Q: What does transition-state theory on r²SCAN+rVV10 give for the etch step (*Ge)(*Si)(*SiF)SiF + HF(g) → (*Si)(*SiF)SiF2 + *GeH (HF breaking the Si-Ge back bond; Ge in place of one of the site's Si neighbours) on silicon (100) surface in the 2×1 reconstruction with one fluorine atom at each end of every dimer (simulation cell of 1.18 nm²) (remark: this method missed its lab check on barriers)?
A: The decadic logarithm of the barrier-crossing frequency per vacant site in s⁻¹ from the gas at 1 Torr and 25 °C is -13.8, the decadic logarithm of the barrier-crossing frequency per vacant site in s⁻¹ from the gas at 1 Torr and 250 °C is -6.6, the decadic logarithm of the barrier-crossing frequency per vacant site in s⁻¹ from the gas at 1 Torr and 600 °C is -2.7, the log₁₀ of the surface reaction rate constant k (s⁻¹) from the adsorbed state at 25 °C is -10.7, the log₁₀ of the surface reaction rate constant k (s⁻¹) from the adsorbed state at 250 °C is -0.9 and the log₁₀ of the surface reaction rate constant k (s⁻¹) from the adsorbed state at 600 °C is 4.2.